At the r2SCAN+rVV10 level, As5La3Mo [P21/c, No. 14] shows an energy relative to competing phases of 111 meV per atom, an atomization energy per atom of 4.99 eV per atom and a DOS(EF) of 0.22 per eV per atom. At the r²SCAN level, Sc2PtAl [P4/mmm] (remark: with spin-orbit coupling) shows an energy relative to competing phases of 75 meV per atom. At the r²SCAN level, Al3C [P21/m] shows an energy relative to competing phases of 87 meV per atom, an atomization energy per atom of 4.64 eV per atom and a DOS(EF) of 0.24 per eV per atom. At the r2SCAN+rVV10 level, MgNi4S5 [P-6m2, No. 187] shows an energy relative to competing phases of 15 meV per atom. According to r2SCAN+rVV10, CrH3 [R-3c, No. 167] has an energy relative to competing phases of 106 meV per atom. At the r²SCAN level, CuFe2Ge [P4/mmm, No. 123] shows an energy relative to competing phases of 19 meV per atom and a DOS(EF) of 0.37 per eV per atom. According to r²SCAN, Y2Rh2Hg3Zn5 [Pm] has an energy relative to competing phases of 49 meV per atom and a DOS(EF) of 0.04 per eV per atom. At the r²SCAN level, Rb4Ti2NH2OF15 [P1] shows an energy relative to competing phases of 20 meV per atom and an atomization energy per atom of 4.36 eV per atom. According to r2SCAN+rVV10, YScHfSe5 [C2/m] has an energy relative to competing phases of 33 meV per atom and an atomization energy per atom of 5.44 eV per atom. According to r2SCAN+U, Fe3O4 [P21/m, No. 11] has an energy relative to competing phases of 35 meV per atom.